{"compound": "ScY2LaP4", "space_group": "#74", "method": "DFT-HSE06", "calculated band gap [eV]": 0.00}
{"compound": "C2I4O2Pt2", "space_group": "C2/c", "system": "at 4 GPa", "method": "r²SCAN+rVV10+SOC", "calculated band gap [eV]": 1.41}
{"compound": "InCu4La", "space_group": "#65", "system": "in the LaPd4In lattice", "method": "WC", "calculated band gap [eV]": 0.00}
{"compound": "Co2Cr", "space_group": "#63", "system": "-1% isotropic strain within the (001) plane", "method": "DFT-HSE06", "calculated band gap [eV]": 0.00}
{"compound": "Al2Co", "space_group": "#225", "method": "DFT-PBEsol", "calculated band gap [eV]": 0.00}
{"compound": "Ru3Ge", "space_group": "Fm-3m", "system": "on the lattice of Fe3Ge", "method": "SCAN+rVV10", "calculated band gap [eV]": 0.00}
{"compound": "NiFePd2Co6", "space_group": "#38", "method": "GAM", "calculated band gap [eV]": 0.00}
{"compound": "CsCl-type SrS", "system": "P = 3 GPa", "method": "SOGGA11-X", "calculated band gap [eV]": 4.33, "observed": "SrS (Fm-3m) at ambient pressure: band gap = 4.1 eV (298 K)"}
{"compound": "Pd2TeSeO6", "space_group": "#8", "system": "+1% uniaxial strain parallel to [010]", "method": "GW (G0W0@HSE06)", "calculated band gap [eV]": 3.07}
{"compound": "Sn2CrO6", "space_group": "#136", "system": "-2.4% uniaxial strain parallel to [110]", "method": "LAK", "calculated band gap [eV]": 0.52}
{"compound": "SbPOCl8", "space_group": "Pnma", "system": "at 0.5 GPa", "method": "rVV10", "calculated band gap [eV]": 1.44}
{"compound": "HgLi2SiSe3Te", "space_group": "#9", "method": "HLE16", "calculated band gap [eV]": 1.56}
{"compound": "Li3AsO4", "space_group": "#218", "system": "-1.5% isotropic strain within the (001) plane", "method": "LAK", "calculated band gap [eV]": 5.17}
{"compound": "SiSe2", "space_group": "#14", "system": "ε = -3% along [010], all other strain components zero", "method": "DFT-PBEsol", "calculated band gap [eV]": 1.79, "observed": "unstrained SiSe2 (phase not stated): band gap = 2.4 eV"}
{"compound": "Zr3Ge", "space_group": "Pm-3n", "system": "on the lattice of Nb3Ge", "method": "optB88-vdW", "calculated band gap [eV]": 0.00, "observed": "unstrained Zr3Ge (tP32 (Ti3P), P42/n): band gap = 0 eV (a metal, no gap)"}
{"compound": "MgZn2Au8", "space_group": "#12", "method": "HISS", "calculated band gap [eV]": 0.00}
{"compound": "Cd6S4SeTe", "space_group": "#8", "method": "DFT (LDA)", "remark": "doubtful: the gap is so narrow that the bands may be crossed or inverted", "calculated band gap [eV]": 0.11}
{"compound": "Hg2Cd4S3Se3", "space_group": "P3m1", "system": "at 3 GPa", "method": "DFT-HSE06", "calculated band gap [eV]": 1.06}
{"compound": "Li2Pt2La4In7Mg", "space_group": "#1", "system": "-1.5% isotropic strain within the (001) plane", "method": "DFT-HSE06", "calculated band gap [eV]": 0.00}
{"compound": "Ni3CoFe", "space_group": "#160", "method": "DFT-r2SCAN", "calculated band gap [eV]": 0.00}
{"compound": "Mo2Mg4N", "space_group": "#139", "method": "HSE03", "calculated band gap [eV]": 0.00}
{"compound": "CuAu3", "space_group": "#59", "system": "-0.8% isotropic strain within the (001) plane", "method": "DFT-HSE06", "calculated band gap [eV]": 0.00, "observed": "unstrained CuAu3 (ordered L1_2, Pm-3m): band gap = 0 eV (metallic, no gap)"}
{"compound": "GaCuMg2Se4", "space_group": "#42", "method": "DFT-HSE06", "calculated band gap [eV]": 2.26}
{"compound": "Pb3SnZn2Rh8Fe2", "space_group": "#139", "system": "+1.6% uniaxial strain parallel to [001]", "method": "HSE12s", "calculated band gap [eV]": 0.00}
{"compound": "MgCaC2N4", "space_group": "#166", "method": "DD-r²SCANH", "calculated band gap [eV]": 6.14}
{"compound": "Ir10TiTa", "space_group": "#47", "method": "DFT-r2SCAN", "calculated band gap [eV]": 0.00}
{"compound": "ordered In0.75Ga0.25Sb", "space_group": "#121", "method": "r²SCANh", "calculated band gap [eV]": 0.40}
{"compound": "TiO2(B)", "space_group": "#12", "system": "+1% uniaxial strain parallel to [100]", "method": "DFT-HSE06", "calculated band gap [eV]": 4.37, "observed": "TiO2 (TiO2 (B), C2/m): band gap = 3.0 eV (n-type)"}
{"compound": "Rh2CoAl3", "space_group": "P4/mmm", "method": "DFT-HSE06", "calculated band gap [eV]": 0.00}
{"compound": "VTaHf5C3", "space_group": "#156", "method": "WC", "calculated band gap [eV]": 0.00}
{"compound": "Ni2PtFeMn2", "space_group": "#156", "method": "WC", "calculated band gap [eV]": 0.00}
{"compound": "Pd5Ni2Sb", "space_group": "I4/mmm", "method": "DFT (LDA)", "calculated band gap [eV]": 0.00}